Within r²SCAN, amorphous Si69Ta22Al9 oxynitride with 19% N (remark: a learned potential made the glass) is found to have a formation energy per atom (ΔEf) of -2.495 eV/atom.
Si–Al–O–N glass (30.6 at.% Si, 4.2 at.% Al, 60.6 at.% O and 4.6 at.% N) was studied in r²SCAN (remark: a learned potential made the glass), where its formation energy per atom (ΔEf) equals -2.760 eV/atom.
amorphous La50Si28Al22 oxide was studied in r²SCAN (remark: a learned potential made the glass), where its formation energy per atom (ΔEf) equals -3.391 eV/atom.
amorphous Si73La14Al13 oxide was studied in r²SCAN (remark: a learned potential made the glass), where its formation energy per atom (ΔEf) equals -3.059 eV/atom.